compound, case, functional, remark, result
"hydroxylated monoclinic HfO2(-111), with 2.3 terminal OH, 2.3 bridging OH and 2.3 H2O per nm²", "C atom (in C5HF6O2; bonded to H and 2 C) of reacted hexafluoroacetylacetone (enol) (split into C5HF6O2 (on Hf) and H (on O)), coverage 0.76 per nm²", PBEsol ΔSCF on r2SCAN+rVV10 geometries, not checked against measurements; other products may be lower, ΔEB(C 1s) relative to C bound to H and 2 C in gaseous H(hfac) -2.03 eV
clean AlN(10-10), "C atom (bonded to H, 2 C and N; one of 2 alike) of intact adsorbed SiH3(NiPr2), at a coverage of 1.08/nm²", PBEsol ΔSCF on r2SCAN+rVV10 geometries, "not checked against measurements; at best metastable, as a reacted form is lower", "core-level C 1s binding-energy shift (relative to C bonded to H, N and 2 C in gaseous SiH3(NiPr2)) -0.03 eV"
hydroxylated monoclinic ZrO2 (-111) facet with 4.5 μ-OH groups per nm², "C atom (in C11H19O2; bonded to O and 2 C; one of 2 alike) of reacted 2,2,6,6-tetramethyl-3,5-heptanedione (enol) (split into C11H19O2 (on Zr) and H (on O)), at a coverage of 0.56/nm²", HSE06 ΔSCF on r2SCAN+rVV10 geometries, "not checked against measurements; other products may be lower; less sure, as electrons probably drifted into a level that the hole pulls down", "core-level C 1s binding-energy shift (relative to C bonded to O and 2 C in gaseous Hthd, a mean over 2 such atoms) -0.76 eV"
"Mo(110), with half a layer of O in threefold hollows (2×1)", "C atom (in C13H17HfO; bonded to 3 H and C; 3.0 Å above the adsorbate-free surface's top heavy atom) of reacted Hf(MeCp)2Me(OMe) (split into C13H17HfO (on Mo and O) and CH3 (on Mo)), coverage 0.55 per nm²", PBEsol ΔSCF on r2SCAN+rVV10 geometries, not checked against measurements; other products may be lower, "core-level C 1s binding-energy shift (relative to C bonded to 3 H and C in gaseous Hf(MeCp)2Me(OMe), after adding the adsorbate-free surface's work function) -0.30 eV"